Calculated properties

DD-RSH-CAM run on orthorhombic YF3 in Pnma, orthorhombic, bromine substituting for fluorine (BrF), site 4c, coordination 3 Y + 8 F, d_mean = 2.63 Å finished: distance from the Br atom to its nearest neighbour, Y (charge -4) = 2.71 Å, displacement of the Br atom from the lattice site (charge -4) = 0.38 Å